We ran HSEsol on Mg₁₄Cd₆Zn₁₄TeSe₃₅ (space group Cm, No. 8) and found that its computed energy gap including spin-orbit interaction is 1.75 eV, its theoretical density is 4.58 g/cm³ and its decomposition energy ΔE_d (compound minus competing phases) is 47 meV per atom.
When Bi₈Ga₁₄ZrRuO₃₆ (space group P2, No. 3) is calculated with r2SCANh, the computed energy gap including spin-orbit interaction is 1.63 eV, the theoretical density is 7.14 g/cm³ and the decomposition energy ΔE_d (compound minus competing phases) is 24 meV per atom.
When PbLa3W6O24 (space group P1) is calculated with HSE06 hybrid DFT, the computed energy gap including spin-orbit interaction is 2.31 eV, the theoretical density is 6.82 g/cm³ and the decomposition energy ΔE_d (compound minus competing phases) is 38 meV per atom.
We ran HSE06 hybrid DFT on Pb15Zr16O45(TeO3) (space group C2) and found that its computed energy gap including spin-orbit interaction is 1.95 eV, its theoretical density is 7.80 g/cm³ and its decomposition energy ΔE_d (compound minus competing phases) is 78 meV per atom.